Calculated properties

Compound & Symmetry & Method & Result \\
\hline
hexagonal YNi$_2$Pb & P6$_3$/mmc & PET-OMat-S (machine-learned potential) & C$_{44}$ 44.19 GPa; ν$_{VRH}$ 0.318; longitudinal wave speed c$_L$ in a polycrystal 4.057 km s⁻¹; aggregate shear-wave velocity V$_S$ 2.095 km s⁻¹; elastic Debye temperature θ$_D$ 264.7 K \\
triclinic Ti$_3$VMo$_4$Pd$_4$ & P-1 & PBEsol & density of states N(E) averaged over approximately E$_F$ ± 0.4 eV 0.669 states/eV per atom; VRH shear modulus G 85.58 GPa; Hill-averaged Young's modulus 225.7 GPa; ω$_{max}$(Γ) of the simulation cell 307.5 cm⁻¹; energy difference ΔE with respect to the I4mm ordered configuration -1.862 meV atom⁻¹; ν$_{VRH}$ 0.319 \\